Simulation summary

thallium manganese chromium oxide (Tl2MnCr2O6) (Pnma, orthorhombic) was studied in r2SCAN+rVV10, where its density equals 7.66 g/cm³, its energy above competing phases equals 2 meV/atom and its cohesive energy equals 4.89 eV/atom.
Within r²SCAN, yttrium iron sulfide (YFe2S4) (P-1, triclinic) is found to have a volume of 22 Å³ per atom.
Mg3BN3 (P63/mmc, hexagonal) was studied in PBE, where its formation energy equals -0.9 eV per atom.
Mg2SiSe4 (Pnma) was studied in HSEsol, where its volume equals 23 Å³ per atom.
Within DD-r2SCANH with spin-orbit coupling, sodium barium rhenium oxide (NaBa2ReO6) (Fm-3m, cubic) is found to have an excess of the least direct gap over the band gap by DD-r2SCANH of 0.05 eV.
Within an optimally tuned hybrid with spin-orbit coupling, SrSiF6 (I4/m, tetragonal) is found to have a calculated band gap of 13.5 eV.
Within r²SCAN, KNaNi2H6 (P63/mmc) is found to have a density of 3.22 g/cm³, an energy above competing phases of 63 meV/atom, a cohesive energy of 2.70 eV/atom and a states at Fermi level of 0.06 per eV per atom.
Within r2SCAN+U, CrV2O5 (Cc) is found to have a net magnetic moment of 0.8 μB per atom.
cesium lanthanum rhenium oxide (Cs2LaReO6) (Fm-3m, cubic) was studied in an optimally tuned hybrid with spin-orbit coupling, where its calculated band gap equals 3.3 eV.
Within r²SCAN, TaWB6 (P63/mmc) is found to have a density of 9.45 g/cm³, a cohesive energy of 7.04 eV/atom and a states at Fermi level of 0.21 per eV per atom.
TbAuIn (P-62m) was studied in PBE, where its bulk modulus equals 84 GPa.
the Co-Ni-Zn compound Co2Ni2Zn (I4/mmm, tetragonal) was studied in r²SCAN, where its volume equals 11 Å³ per atom.
Within HSE06, Al3BO6 (Pmn21, orthorhombic) is found to have a calculated band gap of 7.7 eV.
thallium rhenium fluoride (Tl2ReF6) (Fm-3m, cubic) was studied in r2SCAN+rVV10, where its shear modulus equals 7 GPa and its Young's modulus equals 20 GPa.
Within r2SCAN+rVV10, lead plutonium oxide (Pb2PuO4) (P4/nmm, tetragonal) is found to have a largest atomic moment of 3.64 μB, a magnetisation of 0.00 T and a lead of parallel spins over the best other order of -12 meV per magnetic atom.
Within r²SCAN, ThNiSi2 (Cmcm) is found to have a density of 8.32 g/cm³, an energy above competing phases of -46 meV/atom, a cohesive energy of 5.85 eV/atom and a states at Fermi level of 0.38 per eV per atom.
Measurements on Mn3O4 (spinel) find a formation enthalpy of -1388 kJ/mol. Within r2SCAN+U, manganese oxide (Mn3O4) (I-42m, tetragonal) is found to have a formation energy of -1.8 eV per atom.
Within r²SCAN, scandium osmium arsenide (Sc4Os7As6) (Im-3m, cubic) is found to have a density of 12.13 g/cm³, a cohesive energy of 5.91 eV/atom and a states at Fermi level of 0.607 per eV per atom.
Within PBE, KNiP3O9 (R3, rhombohedral) is found to have a largest atomic moment of 1.64 μB, a magnetisation of 0.11 T and a lead of parallel spins over the best other order of 0.0 meV per magnetic atom.
CsInSnS4 (P21/m) was studied in PBE, where its formation energy equals -0.7 eV per atom.
Within HSE06, Ba7Gd2O10 (R-3m) is found to have a volume of 19 Å³ per atom.
Measurements on NaMnO2 (β, Pmmn) find a density of 4.2 g/cm³. Within r²SCAN, sodium manganese oxide (NaMnO2) (I41/a, tetragonal) is found to have a density of 4.34 g/cm³, an energy above competing phases of 60 meV/atom and a cohesive energy of 4.51 eV/atom.
Within HSEsol, ordered LiIn0.5Ga0.5Te2 (I-4, tetragonal) is found to have a volume of 31 Å³ per atom.
YBO2Se (Cmc21) was studied in r²SCAN, where its volume equals 19 Å³ per atom.